Simulation summary

Q: What does DFT-r2SCAN give for LiCaAlSi2 [I-4m2]?
A: The reflectivity (450 nm) is 51 %, the reflectivity (550 nm) is 48 %, the reflectivity (633 nm) is 47 % and the reflectivity (650 nm) is 46 %.

Task: estimate the DFT-r2SCAN result for YMgCo2Ni2 [Imm2].
Answer: bulk elastic modulus 122 GPa

Q: What does DFT-r2SCAN give for Zr3Co2Au3 [P-62m]?
A: The bulk elastic modulus is 148 GPa.

Q: What does DFT-r2SCAN give for Hf3TaSb [C2/m]?
A: The formation energy is -0.25 eV/atom.